## monoclinic ZrO2, platinum-for-zirconium substitution (Pt_Zr), μ_tot(q = 0) = 0 μB, μ_tot(q = -1) = 1 μB
HISS results
remark: one charge is never the lowest (negative U); the host also self-traps holes; such values missed their lab check
Eem^vert (h⁺ capture, initial q = -1): 2.15 eV
vertical absorption energy for exciting a valence band electron to the defect at charge 0: 5.42 eV

## β-Ga2O3 [C2/m], S on O's site next to a vacancy of Ga, on the Ga site with 4 O neighbours at a mean 1.84 Å and the O site with 3 Ga neighbours at a mean 1.91 Å, net spin 1 μB at charge -2 and 0 μB at charge -3
DD-r²SCAN results
remark: one charge is never the lowest (negative U); such values missed their lab check
vertical transition energy for radiative electron capture, initial charge state -2: 0.80 eV
vertical excitation energy from the defect level to the CBM, initial charge state -3: 2.87 eV

## monoclinic HfO2 [P21/c], Sn on Hf's site next to interstitial H, net spin 0 μB at charge +1 and 1 μB at charge 0
HSE06 results
remark: one charge is never the lowest (negative U); such energies were too low in their lab check
vertical transition energy for radiative electron capture, initial charge state +1: 0.13 eV
vertical excitation energy from the defect level to the CBM, initial charge state 0: 2.62 eV

## diamond (C), boron-vacancy complex (B_C–V_C), μ_tot(q = -1) = 2 μB, μ_tot(q = -2) = 1 μB
HISS results
remark: the pair isn't bound at some charges; such values missed their lab check
vertical transition energy for radiative electron capture, initial charge state -1: 0.97 eV
vertical excitation energy from the defect level to the CBM, initial charge state -2: 1.35 eV
Eem^vert (h⁺ capture, initial q = -2): 4.67 eV
vertical absorption energy for exciting a valence band electron to the defect at charge -1: 5.05 eV

## rutile TiO2, iron-for-titanium substitution (Fe_Ti), μ_tot(q = -1) = 5 μB, μ_tot(q = -2) = 4 μB
HISS results
remark: depends on the cell's size; the host also self-traps holes; such values missed their lab check
Eem^vert (h⁺ capture, initial q = -2): 1.95 eV
vertical absorption energy for exciting a valence band electron to the defect at charge -1: 3.87 eV

## wurtzite AlN [P63mc], Mg on Al's site, net spin 1 μB at charge 0 and 0 μB at charge -1
DD-r²SCAN results
remark: such values missed their lab check
vertical transition energy for radiative electron capture, initial charge state 0: 4.55 eV
vertical excitation energy from the defect level to the CBM, initial charge state -1: 6.21 eV
Eem^vert (h⁺ capture, initial q = -1): 0.44 eV
vertical absorption energy for exciting a valence band electron to the defect at charge 0: 2.10 eV

## cubic In2O3, tin-vacancy pair (Sn_In–V_In), on In bonded to 6 O at 2.18 Å on average and In bonded to 6 O at 2.19 Å on average, magnetization 1 μB per cell at charge -1 and 0 μB per cell at charge -2, not the lowest-energy form at charge -2
r²SCAN results
remark: one charge is never the lowest (negative U); the host also self-traps holes; such energies were too low in their lab check
Eem^vert (h⁺ capture, initial q = -2): 0.54 eV

## ordered Hf0.5Zr0.5O2 [Pc], carbon-for-oxygen substitution (C_O), O site, 1 Hf + 2 Zr neighbours at a mean 2.11 Å, net moment 1 μB at charge +1 and 0 μB at charge 0, metastable form at charge +1
HSE06 results
remark: one charge is never the lowest (negative U); such energies were too low in their lab check
vertical transition energy for radiative electron capture, initial charge state +1: 1.55 eV
vertical excitation energy from the defect level to the CBM, initial charge state 0: 3.72 eV

## hexagonal La2O3 [P-3m1], C on O's site, net spin 2 μB at charge 0 and 1 μB at charge -1
DD-r²SCAN results
remark: such values missed their lab check
vertical transition energy for radiative electron capture, initial charge state 0: 1.71 eV
vertical excitation energy from the defect level to the CBM, initial charge state -1: 3.23 eV

## 3C-SiC [F-43m], Mo on Si's site, net spin 0 μB at charge +2 and 1 μB at charge +1
HISS results
remark: such values missed their lab check
vertical transition energy for radiative electron capture, initial charge state +2: 1.70 eV
vertical excitation energy from the defect level to the CBM, initial charge state +1: 2.45 eV
Eem^vert (h⁺ capture, initial q = +1): 0.30 eV
vertical absorption energy for exciting a valence band electron to the defect at charge +2: 1.05 eV